Relaxed structures from a DFT study of an extra N atom in amorphous Ta50C25N25

They can include metastable forms, forms that only their symmetry keeps from distorting, and reference structures, such as a clean host or a free molecule. Many lattices were held, and may come from another functional. Learned potentials proposed many of the starting structures, and made any amorphous part.

A cell of the glass with one added N atom (28 C, 29 N and 56 Ta atoms), relaxed in r2SCAN:
113
Lattice="11.3473 -0.2219 0.231 -0.2221 11.0636 -0.0803 0.2305 -0.0804 10.8568" pbc="T T T"
Ta 1.21 8.02 0.116
C 4.076 10.557 0.123
N 10.423 0.671 0.25
Ta 5.824 3.221 0.217
Ta 10.103 6.468 0.316
C 7.996 2.368 0.426
N 4.78 5.062 0.684
Ta 7.461 9.003 0.813
Ta 2.973 6.063 0.889
Ta 6.727 6.054 0.866
Ta 10.544 9.701 0.991
C 0.681 5.929 1.109
C 3.155 8.191 1.239
Ta 2.249 10.301 1.196
C 8.723 5.108 1.289
N 4.249 2.577 1.402
Ta 8.685 0.684 1.54
Ta 0.287 1.789 1.509
N 5.824 7.945 1.59
C 0.772 8.985 2.052
Ta 10.492 4.221 2.245
Ta 4.851 9.8 2.17
Ta 7.657 3.417 2.372
N 1.751 0.773 2.515
N 7.148 10.431 2.452
Ta 4.732 4.325 2.64
C 10.348 0.022 2.799
C 6.536 5.438 2.943
Ta 3.449 1.644 3.039
Ta 1.711 4.866 2.977
Ta 11.169 7.034 2.993
C 3.606 6.175 3.095
N 5.103 0.573 3.192
Ta 8.479 6.247 3.226
N 0.352 3.139 3.268
Ta 2.547 8.014 3.254
Ta 5.455 7.187 3.639
Ta 0.334 10.398 3.649
Ta 8.677 9.701 3.727
N 9.12 3.984 3.781
N 6.069 3.036 3.889
N 3.096 3.551 3.897
Ta 6.928 1.051 3.983
N 7.62 7.978 3.988
N 1.224 6.527 4.123
Ta 10.032 1.753 4.221
C 4.241 9.042 4.205
N 9.9 6.627 4.706
Ta 6.626 4.777 5.005
N 0.274 0.906 5.092
N 3.039 1.424 5.098
Ta 4.587 -0.037 5.211
C 8.631 0.176 5.237
Ta 1.335 2.819 5.27
C 4.723 5.433 5.439
C 5.109 8.85 5.407
Ta 2.682 5.815 5.548
Ta 9.516 4.702 5.636
Ta 0.134 7.656 5.614
Ta 4.356 3.16 5.656
C 0.821 9.633 5.92
Ta 8.329 7.496 5.952
C 6.14 1.215 6.068
N 10.322 2.771 6.06
N 7.821 3.534 6.052
Ta 2.902 8.808 6.172
Ta 10.076 10.199 6.256
Ta 6.893 10.194 6.384
Ta 1.92 0.385 6.539
C 1.112 4.672 6.564
Ta 5.289 7.108 6.643
Ta 8.325 1.702 6.701
N 1.791 7.223 6.756
C 11.263 5.246 6.866
C 7.022 5.84 6.966
C 3.624 10.63 7.104
C 9.974 8.236 7.264
C 8.396 5.78 7.38
C 1.19 2.113 7.498
N 7.097 8.456 7.48
C 4.797 3.568 7.803
Ta 4.947 1.261 7.874
Ta 2.642 3.671 7.87
Ta 6.905 3.883 7.881
Ta 10.923 3.248 7.978
N 7.782 0.144 8.189
Ta 10.194 6.318 8.287
Ta 0.295 9.27 8.319
N 8.785 2.818 8.482
N 10.328 10.692 8.463
Ta 2.728 6.996 8.554
Ta 8.641 9.371 8.683
C 4.876 7.035 8.781
Ta 6.994 6.848 8.909
Ta 3.016 10.059 9.034
N 0.45 7.347 9.232
Ta 0.852 1.01 9.308
Ta 4.766 5.003 9.439
Ta 9.213 1.065 9.552
N 2.681 5.041 9.603
N 10.703 4.706 9.664
N 5.728 1.63 9.781
C 6.973 4.793 9.84
Ta 6.032 10.744 9.789
C 8.717 7.512 10.084
C 1.179 10.052 10.234
Ta 8.825 3.944 10.293
Ta 1 4.202 10.445
N 7.96 10.615 10.518
Ta 3.776 1.45 10.629
Ta 4.825 8.258 10.568
C 9.62 8.484 10.576
N 1.791 2.27 10.699

A cell of the glass with one added N atom (28 C, 29 N and 56 Ta atoms), relaxed in r2SCAN:
113
Lattice="11.3473 -0.2219 0.231 -0.2221 11.0636 -0.0803 0.2305 -0.0804 10.8568" pbc="T T T"
N 1.54 2.425 0.033
C 4.067 10.567 0.045
Ta 1.242 8.052 0.081
N 10.457 0.712 0.247
Ta 5.826 3.226 0.217
Ta 10.121 6.487 0.31
C 7.991 2.377 0.428
N 4.768 5.044 0.68
Ta 7.474 9 0.782
Ta 6.711 6.037 0.854
Ta 2.981 6.072 0.899
Ta 10.581 9.726 0.979
C 0.688 5.94 1.111
C 3.2 8.226 1.221
Ta 2.26 10.348 1.167
C 8.721 5.134 1.27
Ta 8.724 0.702 1.542
Ta 0.3 1.81 1.541
N 4.279 2.565 1.464
N 5.836 7.94 1.55
C 0.807 9.01 2.033
Ta 4.88 9.817 2.083
Ta 10.483 4.253 2.251
Ta 7.659 3.442 2.378
N 7.199 10.436 2.441
N 1.77 0.791 2.578
Ta 4.725 4.31 2.664
C 10.386 -0.012 2.815
C 6.538 5.439 2.941
Ta 1.719 4.855 2.996
Ta 11.212 7.054 2.984
Ta 3.516 1.593 3.074
C 3.622 6.162 3.109
N 5.17 0.532 3.166
N 0.335 3.167 3.245
Ta 8.511 6.261 3.199
Ta 2.578 8.022 3.226
Ta 5.51 7.216 3.58
Ta 8.701 9.714 3.724
Ta 0.454 10.426 3.675
N 9.106 4.057 3.776
N 6.082 3.05 3.898
N 7.639 7.983 3.945
Ta 6.978 1.063 3.972
N 3.055 3.429 4.015
N 1.241 6.551 4.121
C 4.29 9.029 4.16
Ta 10.059 1.709 4.257
N 9.921 6.686 4.693
Ta 6.634 4.805 4.998
N 0.32 0.949 5.106
Ta 4.715 -0.049 5.175
C 8.669 0.194 5.233
Ta 1.216 2.938 5.317
C 5.156 8.811 5.345
C 4.718 5.358 5.515
Ta 2.697 5.833 5.541
Ta 4.425 3.087 5.587
Ta 9.532 4.774 5.634
Ta 0.151 7.723 5.622
Ta 8.314 7.534 5.925
C 6.217 1.24 6.027
N 10.308 2.846 6.032
C 0.867 9.73 5.988
N 7.847 3.573 6.054
Ta 2.894 8.849 6.06
Ta 10.123 10.251 6.26
Ta 6.95 10.201 6.359
Ta 2.056 0.577 6.506
C 1.134 4.728 6.649
Ta 5.299 7.104 6.613
Ta 8.339 1.723 6.689
N 1.824 7.278 6.735
C 11.287 5.326 6.882
C 7.03 5.852 6.968
C 3.708 10.545 7
C 9.981 8.299 7.243
C 0.971 2.158 7.396
C 8.404 5.812 7.377
N 7.116 8.464 7.493
Ta 4.926 1.269 7.806
N 4.849 3.525 7.779
Ta 2.663 3.502 7.895
Ta 6.905 3.881 7.858
Ta 10.884 3.335 7.992
N 7.79 0.158 8.192
Ta 10.195 6.411 8.29
Ta 0.339 9.37 8.28
N 8.786 2.839 8.475
Ta 2.732 6.95 8.526
N 10.345 10.745 8.454
C 2.976 1.339 8.656
Ta 8.661 9.387 8.676
C 4.861 7.008 8.753
Ta 6.996 6.851 8.904
Ta 3.048 10.126 8.974
N 0.476 7.399 9.209
Ta 0.876 1.173 9.258
Ta 4.76 4.986 9.437
Ta 9.216 1.082 9.56
N 2.681 5.043 9.608
N 5.693 1.662 9.726
N 10.688 4.762 9.665
C 6.967 4.785 9.821
Ta 6.063 10.809 9.803
C 8.755 7.534 10.047
C 1.226 10.12 10.2
Ta 8.818 3.969 10.296
Ta 1 4.206 10.437
Ta 4.836 8.265 10.526
N 7.998 10.618 10.52
C 9.644 8.497 10.583
Ta 3.742 1.517 10.666

A cell of the glass after its guest was taken out (28 C, 28 N and 56 Ta atoms), relaxed in r2SCAN:
112
Lattice="11.3473 -0.2219 0.231 -0.2221 11.0636 -0.0803 0.2305 -0.0804 10.8568" pbc="T T T"
C 4.058 10.606 0.017
Ta 1.248 8.072 0.103
N 10.452 0.73 0.232
Ta 5.831 3.253 0.173
Ta 10.133 6.481 0.314
C 7.978 2.391 0.414
N 4.793 5.05 0.739
Ta 7.48 9.021 0.786
Ta 3.012 6.107 0.934
Ta 6.733 6.057 0.864
Ta 10.578 9.75 0.971
C 0.713 5.941 1.107
Ta 2.265 10.351 1.186
C 8.73 5.129 1.271
C 3.202 8.253 1.258
N 4.303 2.566 1.433
Ta 8.711 0.715 1.531
Ta 0.29 1.828 1.52
N 5.851 7.949 1.547
C 0.799 9.013 2.044
Ta 4.855 9.817 2.117
Ta 10.493 4.254 2.24
Ta 7.665 3.431 2.378
N 7.21 10.432 2.429
N 1.734 0.805 2.567
Ta 4.737 4.299 2.66
C 10.365 0.013 2.803
Ta 3.526 1.557 2.988
Ta 1.727 4.841 3.001
C 6.543 5.426 2.961
Ta 11.216 7.044 2.983
N 5.197 0.528 3.151
N 0.329 3.18 3.238
C 3.658 6.142 3.183
Ta 8.525 6.238 3.213
Ta 2.578 7.982 3.263
Ta 5.566 7.257 3.531
Ta 8.704 9.712 3.736
Ta 0.413 10.443 3.653
N 9.123 4.041 3.775
N 6.091 3.037 3.899
N 7.65 7.973 3.948
Ta 6.993 1.061 3.978
N 3.023 3.375 3.981
N 1.253 6.52 4.134
Ta 10.012 1.75 4.228
C 4.299 8.986 4.167
N 9.922 6.675 4.704
Ta 6.582 4.785 5.016
Ta 4.74 -0.117 5.137
N 0.307 0.942 5.092
C 8.688 0.205 5.247
Ta 1.198 2.902 5.28
C 5.148 8.74 5.368
Ta 4.391 2.947 5.508
Ta 9.501 4.755 5.648
Ta 2.696 5.772 5.574
Ta 0.168 7.704 5.623
C 4.681 5.084 5.815
Ta 8.323 7.532 5.937
C 6.201 1.226 5.998
N 10.27 2.831 6.033
C 0.878 9.707 5.984
N 7.795 3.592 6.091
Ta 2.902 8.818 6.106
Ta 10.137 10.243 6.254
Ta 6.965 10.207 6.359
Ta 2.055 0.559 6.493
C 1.112 4.695 6.598
Ta 5.261 7.005 6.618
Ta 8.322 1.745 6.689
N 1.814 7.225 6.744
C 11.266 5.304 6.885
C 7.041 5.882 6.979
C 3.701 10.551 6.98
C 9.994 8.287 7.246
C 0.981 2.155 7.365
C 8.4 5.809 7.409
N 7.163 8.497 7.496
Ta 4.926 1.24 7.753
Ta 2.683 3.425 7.886
Ta 6.803 3.925 7.87
Ta 10.895 3.327 7.981
N 7.799 0.186 8.186
Ta 10.198 6.393 8.292
Ta 0.328 9.362 8.286
N 10.353 10.76 8.44
N 8.768 2.867 8.467
C 2.982 1.374 8.627
Ta 2.694 7.019 8.554
C 4.863 7.158 8.725
Ta 8.676 9.41 8.676
Ta 6.988 6.914 8.901
Ta 3.024 10.128 8.971
Ta 0.883 1.17 9.238
N 0.485 7.402 9.226
Ta 9.217 1.107 9.558
N 2.713 5.063 9.571
Ta 4.769 5.225 9.559
N 5.709 1.715 9.659
N 10.705 4.741 9.667
C 6.957 4.822 9.823
Ta 6.08 10.862 9.806
C 8.754 7.55 10.063
C 1.217 10.14 10.203
Ta 8.806 3.993 10.274
Ta 1.037 4.209 10.415
Ta 4.813 8.328 10.524
N 8.009 10.622 10.508
Ta 3.775 1.514 10.624
C 9.657 8.504 10.585
N 1.776 2.334 10.869

A cell of the glass after its guest was taken out (28 C, 28 N and 56 Ta atoms), relaxed in r2SCAN:
112
Lattice="11.3473 -0.2219 0.231 -0.2221 11.0636 -0.0803 0.2305 -0.0804 10.8568" pbc="T T T"
N 1.534 2.411 0.027
C 4.031 10.577 0.018
Ta 5.794 3.24 0.113
Ta 1.203 8.094 0.145
N 10.438 0.719 0.263
Ta 10.102 6.448 0.282
C 7.926 2.406 0.395
N 4.756 5.043 0.717
Ta 6.684 6.047 0.831
Ta 7.488 9.027 0.825
Ta 2.985 6.126 0.945
Ta 10.553 9.772 0.995
C 0.684 5.949 1.083
C 8.677 5.13 1.22
Ta 2.225 10.377 1.199
C 3.146 8.267 1.253
N 4.294 2.563 1.428
N 5.821 7.949 1.529
Ta 8.687 0.743 1.566
Ta 0.279 1.803 1.557
C 0.76 9.032 2.056
Ta 4.795 9.794 2.106
Ta 10.439 4.222 2.206
Ta 7.618 3.453 2.364
N 7.222 10.448 2.458
N 1.722 0.801 2.623
Ta 4.691 4.309 2.641
C 10.353 0.039 2.847
Ta 1.628 4.83 2.943
Ta 3.531 1.546 2.989
C 6.499 5.449 2.951
Ta 11.18 7.029 2.952
N 5.189 0.493 3.124
C 3.609 6.135 3.129
N 0.293 3.187 3.242
Ta 8.508 6.195 3.205
Ta 2.537 7.987 3.252
Ta 5.684 7.329 3.572
Ta 0.424 10.428 3.699
N 9.075 4.056 3.764
Ta 8.701 9.765 3.778
N 6.054 3.037 3.879
Ta 6.921 1.092 4.01
N 2.99 3.442 4.02
N 7.633 7.984 3.974
N 1.248 6.484 4.133
C 4.234 8.902 4.22
Ta 9.976 1.764 4.261
N 9.901 6.652 4.69
Ta 6.406 4.833 5.015
Ta 4.522 10.858 5.043
N 0.283 0.951 5.13
Ta 3.131 5.465 5.201
C 8.659 0.285 5.292
Ta 1.211 2.904 5.276
Ta 4.479 2.749 5.444
C 5.124 8.665 5.403
Ta 0.107 7.653 5.535
Ta 9.443 4.782 5.652
C 6.178 1.277 6.036
N 10.271 2.923 6.037
Ta 8.356 7.626 5.984
C 0.848 9.69 5.974
N 7.673 3.649 6.121
Ta 2.817 8.884 6.078
Ta 10.14 10.245 6.269
C 1.272 4.726 6.424
Ta 6.98 10.303 6.426
Ta 2.037 0.564 6.504
C 4.646 4.635 6.581
N 2.974 6.932 6.591
Ta 8.317 1.879 6.741
C 0.178 5.634 6.671
Ta 5.158 6.929 6.652
C 7.068 5.924 6.932
C 3.659 10.523 6.969
C 10.02 8.319 7.257
C 1.027 2.204 7.376
C 8.442 5.862 7.351
N 7.212 8.559 7.526
Ta 6.334 3.971 7.743
Ta 4.917 1.136 7.764
Ta 2.868 3.418 7.818
Ta 11.006 3.443 7.988
N 7.812 0.259 8.233
Ta 10.27 6.417 8.229
Ta 0.363 9.373 8.265
N 10.585 -0.246 8.5
N 9.052 2.807 8.482
C 2.984 1.354 8.622
Ta 2.63 7.07 8.562
C 4.86 7.241 8.711
Ta 8.706 9.447 8.693
Ta 6.998 6.928 8.853
Ta 3.007 10.112 8.985
Ta 0.899 1.194 9.23
N 0.559 7.421 9.186
N 2.649 5.11 9.488
Ta 9.248 1.109 9.629
Ta 4.692 5.302 9.574
N 5.649 1.669 9.675
C 6.89 4.767 9.713
N 10.695 4.787 9.676
Ta 6.073 10.843 9.852
C 8.756 7.571 10.032
Ta 8.758 3.995 10.198
C 1.197 10.152 10.205
Ta 1.025 4.192 10.413
Ta 4.803 8.294 10.537
N 8.011 10.602 10.533
Ta 3.706 1.52 10.65
C 9.655 8.501 10.604

A cell of the glass with one added N atom (28 C, 29 N and 56 Ta atoms), relaxed in r2SCAN:
113
Lattice="11.3473 -0.2219 0.231 -0.2221 11.0636 -0.0803 0.2305 -0.0804 10.8568" pbc="T T T"
Ta 5.791 3.171 0.248
Ta 1.257 8.051 0.156
C 4.09 10.527 0.191
N 10.394 0.635 0.283
Ta 10.113 6.576 0.3
C 7.966 2.353 0.465
N 4.73 4.986 0.735
Ta 7.713 8.938 0.822
Ta 2.956 6.035 0.936
Ta 6.607 5.982 0.882
C 0.654 5.978 1.116
Ta 10.552 9.655 1.053
Ta 2.24 10.372 1.217
C 8.65 5.197 1.281
C 3.211 8.202 1.271
N 4.211 2.539 1.504
Ta 8.686 0.65 1.558
Ta 0.297 1.739 1.551
N 5.928 7.892 1.554
N 9.284 8.029 2.082
C 0.834 9.014 2.1
Ta 4.937 9.723 2.127
Ta 10.436 4.245 2.257
Ta 7.618 3.405 2.401
N 7.132 10.392 2.471
N 1.733 0.778 2.661
Ta 4.661 4.274 2.711
C 10.362 -0.03 2.852
Ta 1.595 4.837 2.976
C 6.489 5.377 2.961
Ta 11.074 7.117 2.959
C 3.538 6.123 3.138
N 5.048 0.466 3.235
Ta 3.454 1.613 3.161
N 0.253 3.124 3.25
Ta 8.421 6.187 3.236
Ta 2.572 8.008 3.243
Ta 5.523 7.187 3.607
Ta 8.659 9.644 3.729
Ta 0.427 10.409 3.728
N 9.046 4.048 3.794
N 6.03 2.99 3.931
Ta 6.905 0.998 3.992
N 2.965 3.465 4.059
N 1.165 6.562 4.105
N 7.488 7.936 4.073
Ta 10.014 1.671 4.247
C 4.217 8.937 4.269
N 9.834 6.671 4.694
Ta 6.62 4.723 5.009
N 0.245 0.945 5.131
Ta 4.664 -0.111 5.226
C 8.606 0.168 5.249
Ta 1.101 2.967 5.312
C 4.72 5.311 5.437
Ta 2.709 5.613 5.372
Ta 0.027 7.682 5.534
C 5.071 8.753 5.464
Ta 4.331 3.025 5.668
Ta 9.506 4.779 5.667
Ta 8.238 7.507 5.98
C 0.78 9.684 6.026
C 6.147 1.219 6.073
N 10.31 2.849 6.083
N 7.816 3.529 6.077
Ta 2.76 8.984 6.135
Ta 10.058 10.22 6.279
Ta 6.917 10.189 6.392
Ta 1.92 0.624 6.459
Ta 8.324 1.719 6.714
C 1.12 4.764 6.672
Ta 5.134 7.006 6.663
N 2.897 7.077 6.681
C 11.348 5.45 6.862
C 6.977 5.836 6.962
C 3.53 10.699 7.07
C 9.936 8.276 7.236
C 8.381 5.779 7.369
N 7.076 8.454 7.506
C 1.052 2.161 7.586
Ta 4.948 1.236 7.83
C 4.747 3.528 7.842
Ta 2.581 3.623 7.879
Ta 6.859 3.898 7.896
Ta 10.866 3.351 8.033
N 7.708 0.182 8.208
Ta 10.161 6.453 8.299
Ta 0.274 9.351 8.364
N 10.254 10.757 8.431
N 8.767 2.838 8.511
Ta 2.709 6.952 8.672
Ta 8.589 9.396 8.668
C 4.87 6.974 8.79
Ta 6.981 6.817 8.895
Ta 3.019 10.089 9.035
N 0.566 7.359 9.2
Ta 0.758 1.03 9.342
Ta 4.714 4.955 9.477
Ta 9.167 1.083 9.584
N 2.617 5.046 9.637
N 10.646 4.791 9.671
N 5.599 1.631 9.79
C 6.935 4.759 9.871
Ta 5.997 10.811 9.883
C 8.786 7.545 9.959
C 9.755 8.561 10.336
C 1.222 10.061 10.252
Ta 8.806 3.962 10.364
Ta 0.92 4.218 10.474
Ta 4.809 8.22 10.545
N 7.945 10.564 10.52
N 1.764 2.324 10.701
Ta 3.662 1.474 10.754

A cell of the glass with one added N atom (28 C, 29 N and 56 Ta atoms), relaxed in r2SCAN:
113
Lattice="11.3473 -0.2219 0.231 -0.2221 11.0636 -0.0803 0.2305 -0.0804 10.8568" pbc="T T T"
N 1.503 2.388 0.115
C 4.043 10.533 0.113
Ta 1.19 8.053 0.155
N 10.419 0.704 0.27
Ta 5.796 3.238 0.272
Ta 10.103 6.441 0.312
C 7.968 2.376 0.444
N 4.737 5.042 0.735
Ta 7.441 9.003 0.824
Ta 6.687 6.035 0.856
Ta 2.95 6.071 0.936
Ta 10.524 9.736 0.995
C 0.655 5.94 1.113
Ta 2.207 10.337 1.22
C 8.68 5.132 1.276
C 3.142 8.22 1.257
Ta 8.649 0.699 1.573
Ta 0.247 1.79 1.581
N 4.239 2.571 1.578
N 5.797 7.934 1.559
C 0.746 9.01 2.053
Ta 4.808 9.778 2.157
Ta 10.415 4.248 2.266
Ta 7.599 3.426 2.39
N 7.128 10.43 2.473
N 1.706 0.76 2.625
Ta 4.664 4.309 2.722
C 10.298 -0.02 2.825
C 6.499 5.433 2.935
Ta 1.618 4.824 2.951
Ta 11.162 7.042 2.987
C 3.551 6.156 3.112
N 5.073 0.518 3.22
Ta 3.411 1.592 3.226
Ta 8.472 6.246 3.209
N 0.262 3.14 3.254
Ta 2.545 8.014 3.251
Ta 5.535 7.218 3.566
Ta 0.335 10.381 3.67
N 9.029 4.09 3.803
Ta 8.638 9.708 3.756
N 6.051 3.048 3.939
Ta 6.883 1.057 4.026
N 7.562 7.982 3.978
N 2.984 3.488 4.084
N 1.193 6.509 4.133
Ta 9.979 1.686 4.262
C 4.204 8.956 4.273
N 9.87 6.705 4.689
Ta 6.697 4.781 4.998
N 0.21 0.932 5.079
Ta 4.695 -0.117 5.222
C 8.599 0.183 5.27
Ta 1.114 2.95 5.298
Ta 2.745 5.587 5.344
C 4.763 5.309 5.405
C 5.1 8.738 5.449
Ta 4.462 3.032 5.636
Ta 0.064 7.655 5.566
Ta 9.543 4.805 5.665
C 0.798 9.667 5.935
Ta 8.273 7.537 5.967
C 6.158 1.27 6.109
N 10.304 2.875 6.054
N 7.84 3.559 6.074
Ta 2.794 8.943 6.14
Ta 1.907 0.579 6.316
Ta 10.071 10.226 6.291
Ta 6.914 10.228 6.441
Ta 5.144 6.991 6.647
Ta 8.347 1.744 6.726
C 1.191 4.714 6.678
C 0.053 5.627 6.663
N 2.926 7.017 6.702
C 7.008 5.86 6.965
C 3.535 10.669 7.018
C 9.967 8.291 7.266
C 0.981 2.095 7.393
C 8.404 5.804 7.373
N 7.141 8.487 7.541
C 4.775 3.583 7.818
Ta 4.864 1.262 7.866
Ta 6.857 3.893 7.875
Ta 10.91 3.322 8.017
Ta 2.611 3.438 7.978
N 7.784 0.168 8.233
Ta 10.211 6.423 8.288
Ta 0.34 9.361 8.302
N 8.795 2.836 8.499
N 10.332 10.74 8.471
Ta 2.71 6.977 8.684
Ta 8.663 9.38 8.726
C 4.878 7.004 8.783
Ta 6.978 6.851 8.889
N 3.02 1.502 8.951
Ta 2.988 10.145 9.011
N 0.534 7.392 9.203
Ta 0.891 1.172 9.282
Ta 4.726 4.994 9.476
Ta 9.207 1.078 9.595
N 2.633 5.021 9.615
N 10.675 4.757 9.676
N 5.663 1.633 9.809
C 6.934 4.779 9.836
Ta 6.026 10.799 9.837
C 8.718 7.517 10.075
C 1.191 10.119 10.241
Ta 8.791 3.952 10.293
Ta 0.977 4.155 10.464
Ta 4.764 8.265 10.537
N 7.964 10.602 10.546
C 9.611 8.467 10.628
Ta 3.782 1.466 10.837

A cell of the glass after its guest was taken out (28 C, 28 N and 56 Ta atoms), relaxed in r2SCAN:
112
Lattice="11.3473 -0.2219 0.231 -0.2221 11.0636 -0.0803 0.2305 -0.0804 10.8568" pbc="T T T"
Ta 1.191 8.059 0.148
C 4.085 10.441 0.079
N 10.436 0.688 0.262
Ta 5.848 3.258 0.271
Ta 10.084 6.475 0.32
C 8.004 2.407 0.448
N 4.746 5.053 0.732
Ta 7.43 9.05 0.822
Ta 2.938 6.051 0.922
Ta 6.699 6.06 0.852
Ta 10.504 9.735 0.994
C 0.634 5.96 1.118
Ta 2.166 10.377 1.204
C 8.68 5.152 1.28
C 3.111 8.216 1.262
N 5.789 7.961 1.546
Ta 8.68 0.723 1.556
Ta 0.297 1.753 1.573
N 4.34 2.557 1.567
C 0.74 9.029 2.052
Ta 10.431 4.23 2.241
Ta 4.748 9.742 2.198
Ta 7.613 3.445 2.396
N 7.158 10.459 2.461
N 1.706 0.77 2.662
Ta 4.674 4.312 2.715
C 10.325 0.024 2.813
Ta 1.613 4.792 2.92
C 6.499 5.448 2.937
Ta 11.148 7.063 2.982
C 3.537 6.145 3.11
N 5.104 0.481 3.237
Ta 3.458 1.584 3.15
Ta 8.477 6.25 3.219
N 0.263 3.15 3.256
Ta 2.518 7.995 3.256
Ta 5.539 7.238 3.563
Ta 8.64 9.734 3.748
Ta 0.338 10.394 3.679
N 9.05 4.085 3.798
N 6.059 3.053 3.941
Ta 6.901 1.067 4.044
N 7.563 7.999 3.982
N 2.981 3.465 4.065
N 1.166 6.483 4.123
Ta 9.997 1.736 4.219
C 4.182 8.95 4.266
N 9.858 6.716 4.701
Ta 6.673 4.789 4.997
N 0.227 0.955 5.073
Ta 4.695 -0.118 5.232
C 8.621 0.205 5.259
Ta 1.133 2.955 5.292
Ta 2.723 5.6 5.33
C 4.737 5.294 5.419
C 5.066 8.731 5.45
Ta 4.439 3.018 5.638
Ta 0.071 7.647 5.562
Ta 9.534 4.804 5.663
C 0.783 9.678 5.935
N 10.313 2.88 6.048
Ta 8.271 7.556 5.977
C 6.15 1.275 6.12
N 7.837 3.575 6.069
Ta 2.775 8.952 6.151
Ta 1.888 0.593 6.337
Ta 10.07 10.239 6.29
Ta 6.903 10.24 6.431
Ta 5.107 6.983 6.641
Ta 8.352 1.758 6.717
C 1.184 4.701 6.66
C 0.043 5.616 6.677
N 2.895 7.016 6.7
C 6.993 5.882 6.954
C 3.513 10.694 7.03
C 9.962 8.297 7.256
C 8.389 5.825 7.368
C 0.991 2.07 7.457
N 7.103 8.539 7.574
C 4.752 3.57 7.822
Ta 4.848 1.262 7.867
Ta 6.847 3.904 7.866
Ta 10.919 3.3 8.011
Ta 2.58 3.411 8.055
N 7.836 0.165 8.197
Ta 10.2 6.418 8.284
Ta 0.331 9.352 8.302
N 8.792 2.837 8.492
N 10.347 10.747 8.469
Ta 2.684 6.915 8.685
Ta 8.692 9.384 8.738
C 4.851 6.98 8.779
Ta 6.958 6.872 8.876
Ta 2.973 10.15 9.012
N 2.993 1.49 9.163
N 0.509 7.393 9.201
Ta 0.881 1.143 9.413
Ta 4.721 4.971 9.47
Ta 9.212 1.081 9.579
Ta 6.059 10.685 9.649
N 10.67 4.773 9.666
N 2.621 4.978 9.665
N 5.809 1.582 9.807
C 6.941 4.804 9.826
C 8.672 7.521 10.094
C 1.171 10.067 10.22
Ta 8.803 3.971 10.289
Ta 0.889 4.223 10.447
Ta 4.724 8.242 10.534
N 7.939 10.64 10.533
C 9.577 8.477 10.629
Ta 4.052 1.313 10.837

A cell of the glass with one added N atom (28 C, 29 N and 56 Ta atoms), relaxed in r2SCAN:
113
Lattice="11.3473 -0.2219 0.231 -0.2221 11.0636 -0.0803 0.2305 -0.0804 10.8568" pbc="T T T"
Ta 5.807 3.237 0.236
Ta 1.188 8.08 0.184
C 3.997 10.571 0.205
N 10.316 0.612 0.331
Ta 10.067 6.442 0.321
C 7.952 2.36 0.441
N 4.764 5.107 0.686
Ta 6.745 6.066 0.85
Ta 2.961 6.114 0.888
Ta 7.394 8.995 0.875
C 0.641 5.974 1.097
Ta 10.464 9.683 1.069
Ta 2.087 10.465 1.2
C 8.693 5.1 1.282
C 3.119 8.303 1.272
N 4.218 2.617 1.445
Ta 8.611 0.676 1.569
Ta 0.19 1.698 1.638
N 5.759 7.927 1.613
C 0.746 9.042 2.103
Ta 4.769 9.813 2.144
Ta 10.452 4.21 2.246
Ta 7.625 3.41 2.401
N 7.083 10.417 2.516
Ta 4.696 4.35 2.641
N 1.666 0.761 2.715
C 10.282 0.012 2.883
Ta 1.638 4.843 2.898
C 6.513 5.454 2.923
Ta 11.16 7.046 2.982
Ta 3.374 1.686 3.115
C 3.573 6.206 3.051
N 5.005 0.561 3.22
Ta 8.479 6.241 3.223
N 0.309 3.176 3.314
Ta 2.528 8.038 3.256
Ta 5.485 7.211 3.614
N 9.057 4.064 3.803
Ta 8.628 9.735 3.776
Ta 0.324 10.373 3.781
N 6.044 3.056 3.907
Ta 6.836 1.035 3.998
N 3.051 3.643 3.958
N 7.599 7.98 4.015
N 1.181 6.497 4.099
Ta 10.008 1.744 4.269
C 4.148 9.018 4.295
N 9.895 6.663 4.677
Ta 6.727 4.776 4.982
Ta 4.471 -0.026 5.249
N 0.205 0.93 5.168
C 2.958 1.47 5.214
Ta 1.285 2.869 5.227
C 8.557 0.19 5.262
Ta 2.797 5.676 5.27
C 4.814 5.378 5.392
C 5.073 8.794 5.433
Ta 4.509 3.08 5.638
Ta 0.07 7.649 5.562
Ta 9.584 4.761 5.674
Ta 8.335 7.507 5.983
C 0.769 9.663 6.001
C 6.098 1.241 6.064
N 10.389 2.857 6.071
N 7.865 3.532 6.065
Ta 2.768 8.863 6.191
Ta 10.007 10.231 6.334
Ta 6.843 10.189 6.396
C 1.288 4.614 6.594
Ta 1.827 0.468 6.676
Ta 8.263 1.688 6.743
C 0.152 5.558 6.66
Ta 5.217 7.047 6.674
N 3.058 6.946 6.77
C 7.056 5.817 6.956
C 3.543 10.619 7.145
C 9.948 8.268 7.296
C 8.455 5.761 7.381
N 7.056 8.427 7.471
N 1.014 2.041 7.651
C 4.707 3.556 7.8
Ta 4.955 1.231 7.891
Ta 6.844 3.874 7.856
Ta 10.934 3.293 8.024
Ta 2.534 3.435 8.131
N 7.662 0.14 8.234
Ta 10.31 6.354 8.255
Ta 0.282 9.287 8.322
N 8.792 2.799 8.487
N 10.287 10.715 8.513
Ta 2.721 7.074 8.723
Ta 8.565 9.358 8.703
C 4.917 7.016 8.803
Ta 7.021 6.809 8.879
Ta 2.999 10.076 9.088
N 0.515 7.358 9.232
Ta 4.733 4.999 9.449
Ta 0.773 0.958 9.636
Ta 9.155 1.028 9.569
N 2.645 5.128 9.572
N 10.66 4.746 9.66
N 5.638 1.654 9.808
C 6.947 4.76 9.831
Ta 5.962 10.766 9.912
N 2.111 2.577 10.082
C 8.645 7.532 10.129
C 1.109 10 10.247
Ta 8.802 3.918 10.278
Ta 0.945 4.244 10.435
N 7.916 10.575 10.548
Ta 3.708 1.551 10.639
Ta 4.773 8.241 10.563
C 9.566 8.475 10.61
